First-principles data

## Ru interstitial in a-ZrSiO4, charge +1, mean over cells
DFT (r2SCAN) results
remark: not checked against measurements; a learned potential made the glass; an electronic state is unsure
overall barrier to travel 10 Å from the most stable position: 1.66 eV

## α-cristobalite SiO2(101) with a single-silanol surface concentration of 4.9 × 10¹⁴ cm⁻², reaction O-SiH3* + tBuOH → O-SiH2(OtBu)* + H2 (co-reactant's ligand exchange; following O-H* + SiH3(NiPr2) → O-SiH3* + HNiPr2; the grafted Si is bonded to one O of the surface), 1.63 nm² cell
HSE06-D3(BJ)//r²SCAN+rVV10 with a ωB97M-V cluster correction results
remark: not checked against measurements
reactant Ead (negative for exothermic adsorption): -0.95 eV
reaction energy after byproduct desorption, relative to the separated reactants: -1.34 eV
ΔE_rxn from separated reactants to products still adsorbed on the surface: -1.39 eV
desorption energy E_des of the gaseous product: 0.05 eV

## O-site F in amorphous In-Ga mixed oxide ([In]:[Ga] = 1:1), at an O site originally bonded to Ga at 1.83 Å, In at 2.11 Å, In at 2.16 Å
HSE06 (relaxed in HSE06) results
remark: a learned potential made the glass; not checked against measurements; one site in one model
Fermi level, counted upwards from the conduction band minimum, at which the ion takes two electrons and parts into a neutral O vacancy and a distant ion (charge +1): 0.61 eV

## 2H-AlN, Zr on the Al site, charge -1, spin 1, about C3v symmetry, nucleus: Al with 4 N at 1.89 to 1.92 Å, 4.58 Å from the atom with the most spin
hybrid DFT (HSE06) results
remark: the isotropic part lacks core polarization
isotropic hyperfine parameter a for ²⁷Al: -2.64 MHz
²⁷Al anisotropic hyperfine constant b (A∥ = a + 2b): -0.19 MHz

## bare Cu(111) surface, F atom (bonded to Sn, and to Cu of the surface; one of 3 alike) of intact adsorbed SnF4, coverage 1.14 per nm²
r²SCAN ΔSCF on r²SCAN+rVV10 geometries results
remark: its lab check passed, but had no case like this; partly dissociated, with a bond stretched by over 18%
F 1s BE (vs. EF, one-point calibration to experiment): 683.65 eV

## otherwise bare GaAs(110), reaction AsH3(g) + CH3* → AsH2* + CH4(g) (exchange with a surface group; the molecule's H atom bonds to the surface group's C atom, and the rest of the molecule stays on the surface) at a surface Ga atom, a neighbouring As bears H, 1.35 nm² cell
r²SCAN+rVV10 results
remark: not checked against measurements
net reaction energy including product desorption, from separated reactants to separated products: -0.91 eV
reaction energy to the adsorbed product state, referenced to the separated reactants, before desorption: -1.13 eV

## additional N atom in a-Ti35Al15N50, mean over cells, most stable site half filled in equilibrium with ideal N2 gas
RPBE on rescaled r²SCAN geometries results
remark: not checked against measurements; a learned potential made the glass
log₁₀[p_gas(25 °C)/bar]: -42.1
log₁₀[p_gas(100 °C)/bar]: -31.8
log₁₀[p_gas(400 °C)/bar]: -13.7

## aqueous cleavage of the Si-O bond of Si(OH)3-OB(OH)3⁻ (a cluster model of borosilicate glass) by water (helped by NH3), 3 further explicit waters, etchant at 1 mol/L, an alternative to the lowest path found, associative path
LC-ωPBE-D3(BJ)/SMD//B3LYP-D4 results
remark: this method missed its lab check
largest free energy barrier at 25 °C measured from the reactants or any preceding minimum: 71.0 kJ mol⁻¹

## the aqueous cleavage of the Si-O bond of Si(OH)3-OH by H3PO4, 4 further explicit waters, etchant at 1 mol/L, associative path
ωB97M-V/SMD//B3LYP-D4 results
remark: this method missed its lab check; the change with temperature is unreliable
largest free energy barrier at 80 °C measured from the reactants or any preceding minimum: 79.1 kJ mol⁻¹
log10 of the Eyring rate constant per bond (s⁻¹) at 80 °C and 1 M etchant: 1.2
largest free energy barrier at 160 °C measured from the reactants or any preceding minimum: 96.1 kJ mol⁻¹
log10 of the Eyring rate constant per bond (s⁻¹) at 160 °C and 1 M etchant: 1.4

## a-Ga2O3, O atom (of a hydroxyl; neighbours Ga at 2.05 Å (which has 6 O), Ga at 2.12 Å (5 O), Ga at 2.19 Å (5 O); H at 0.979 Å; 0.98 Å from the defect) at interstitial H (charge +1; as a hydroxyl; nearest metals Ga at 2.5 Å, Ga at 2.5 Å, Ga at 2.6 Å, Ga at 2.8 Å and Ga at 2.8 Å)
DFT (r2SCAN) results
remark: not checked against measurements; a learned potential made the glass; without the cell's charged background, about 0.2 eV higher per unit of positive charge; with the core hole its sign may differ
O 1s XPS binding energy shift (initial-state approximation) referenced to the mean of all O sites in the defect-free film: 0.80 eV
defect-induced initial-state shift in the O 1s binding energy of the same atom: 1.14 eV

## HF adsorbed on the Rh(111) surface precovered with 9.9 × 10^14 F atoms/cm², 1.01 nm² cell
optB88-vdW//rev-vdW-DF2 results
remark: the same calculation in rev-vdW-DF2 missed its lab check on clean surfaces; an adsorbed state may be short-lived; it binds differently on the clean surface
adsorption energy relative to that on the clean surface (positive = destabilized): -0.55 eV

## freestanding (010)-oriented antipolar Pbca Hf0.5Zr0.5O2 thin film with a thickness of 6 cation layers, indexed on a 10.0 × 5.2 × 5.1 Å cell, Hf and Zr in alternate planes, with 5 H2O taken up on each face per 51 Å² cell
r²SCAN+rVV10 results
remark: this method missed its lab check; the bare film is only metastable
[E(slab + n H2O) − E(bare slab) − n E(H2O)]/n: -1.499 eV

## isolated Au atom on a WS2 monolayer under 3% in-plane biaxial tensile strain
DFT-PBEsol results
remark: the same calculation in r2SCAN+rVV10 missed its lab check on barriers
minimum activation energy for surface diffusion by hopping: 0.011 eV

## Sc,V co-doped antipolar orthorhombic Pbca HfO2 with 3.12% Sc and 3.12% V on the cation sites, stress-free, one quasi-random Hf30ScVO64 cell
DFT (LDA) results
remark: not checked against measurements
relative energy with respect to the ferroelectric Pca2_1 phase: -17.0 meV per formula unit

## monoclinic P21/c Hf0.5Zr0.5O2 with 6.25% cation-site Ca doping and 3.12% of O sites vacant for charge compensation, clamped to the polar phase's (001) plane at -2% biaxial strain, in its own lowest orientation, one quasi-random Hf15Zr15Ca2O62 cell
DFT (LDA) results
remark: not checked against measurements
ΔE vs. polar Pca21 film: -12.7 meV per formula unit

## (001) slab of Hf0.5Zr0.5O2 in the polar orthorhombic Pca2_1 phase between the SrO faces of shorted SrVO3(001) electrodes, 8 cation planes thick, ordered alloy, cubic perovskite SrVO3 strained to fit the film, abrupt single-domain model, polarization counted from cubic fluorite
PBEsol in Quantum ESPRESSO on r²SCAN+rVV10 geometries results
remark: not checked against measurements; the electrode is strained by up to 6.8%; sensitive to spin
out-of-plane electric field in the film (negative when opposite to the polarization): 4.2 MV/cm

## exchange reaction GaHF2(g) + BH3(g) → GaH2F(g) + BH2F(g)
r²SCAN-D4//ωB97X-D3(BJ) results
remark: not checked against measurements
ΔrH(298 K): -60.8 kJ mol⁻¹

## reaction Al(N(CH3)2)2* + ZrCpCl3* → Al(N(CH3)2)2Cl* + ZrCpCl2* on Al-terminated D023-ZrAl3(110)
rev-vdW-DF2 results
remark: this method missed its lab check
Ea relative to separately adsorbed reactants: 0.34 eV

## Mg,Mo-codoped polar orthorhombic HfO2 (Pca2₁) with 6.25% Mg and 6.25% Mo on the cation sites, stress-free, one quasi-random Hf28Mg2Mo2O64 cell, uniform polarization reversal with oxygen crossing the cation planes, through Pbcm
DFT-PBEsol results
remark: not checked against measurements
energy barrier to polarisation reversal, ΔEb: 145.3 meV per formula unit
reaction energy of polarization switching, E_final − E_initial, without dopant rearrangement: 3.3 meV per formula unit
½ΔP on switching, c-axis component: 68.9 μC cm⁻²

## 4H-SiC(0001) slab whose top Si atoms each carry one OH, ordered monolayer of the aminosilane C10H16F9NSi (O-H* + R-SiMe2(NMe2) → O-SiMe2R* + HNMe2, R = 1H,1H,2H,2H-perfluorohexyl), 2.04 molecules per nm², 1 per cell
rev-vdW-DF2 results
remark: this kind of calculation missed its lab check; on the hexagonally stacked one of this polytype's two terraces
monolayer height, measured from the uncoated surface's highest atom to the molecules' highest atom with H omitted: 7.9 Å

## splitting of the silicon model compound Si(OH)3-Si(SiH3)3 at the Si-Si bond by the HF2⁻ anion in water, 3 further explicit waters, etchant at 1 mol/L, associative path
LC-ωPBE-D3(BJ)/SMD//B3LYP-D4 results
remark: this method missed its lab check
largest free energy barrier at 25 °C measured from the reactants or any preceding minimum: 59.0 kJ mol⁻¹
log10 of the Eyring rate constant per bond (s⁻¹) at 25 °C and 1 M etchant: 2.5

## atomic H adsorbed on Al/Ni-terminated NiAl(110) precovered with 11.0 H per nm², 1.64 nm² cell
optB88-vdW//rev-vdW-DF2 results
remark: the same calculation in rev-vdW-DF2 missed its lab check on clean surfaces; the clean surface's cell may differ in width
adsorption energy relative to that on the clean surface (positive = destabilized): 0.25 eV

## MoSi2 (I4/mmm, tetragonal), P interstitial defect, most stable site, P next to 4 Si and 4 Mo, P taken from PH3 with release of H2
DFT (r2SCAN) results
remark: not checked against measurements
E_sol (no ZPE): 5.72 eV
heat of solution with zero-point correction: 5.56 eV

## Si-Si oxidation in the Si(SiH3)(OH)2-SiH3 silicon cluster model by H2O2(aq), 1 further explicit water, etchant at 1 mol/L, multistep oxidation
B3LYP-D4/C-PCM results
remark: this method missed its lab check
Gibbs free energy rise ΔG (25 °C, between the two barrier-defining points of ωB97M-V): 109.6 kJ mol⁻¹